Calculated properties

| crystal | symmetry | theory | calculated energy band gap [eV] |
|---|---|---|---|
| ZrSiSb2 | Amm2 | SCAN | 0.00 |